Simulation summary

formula; case; theory; remark; result
a-InGaO (In:Ga = 1:1); "O atom (bonded to 3 Ga; 2.63 Å from the defect) at an O vacancy with one H 2.4 Å away (charge -1; as H on metal; the missing O was bonded to 1 In and 2 Ga; the metals nearest to the vacant site are Ga at 1.3 Å, In at 1.9 Å, Ga at 2.2 Å, Ga at 3.6 Å and In at 3.6 Å)"; HSE06 on r²SCAN geometries; "such values missed their lab check; a learned potential made the glass; metals trap two of the electrons, and in HSE06 such forms are almost never as stable as charge +1; the sign means little, as η is near 1"; ¹⁷O quadrupole coupling constant (C_Q) 5.41 MHz
amorphous phase of In-Ga-Zn-O with 3:2:1 cation stoichiometry; "Ga atom (bonded to 4 O; 3.98 Å from the defect) at an O vacancy holding one H (charge +1; as H on metal; the missing O was bonded to 3 In; nearest metals In at 2.0 Å, In at 2.5 Å, In at 3.2 Å, In at 3.3 Å and Ga at 3.5 Å)"; r2SCAN; "not checked against measurements; a learned potential made the glass; without the cell's charged background, about 0.2 eV higher per unit of positive charge; with the core hole its sign may differ"; "initial-state ΔBE(Ga 1s) vs. the Ga mean in the defect-free film 0.18 eV; defect-induced initial-state shift in the Ga 1s binding energy of the same atom 0.00 eV"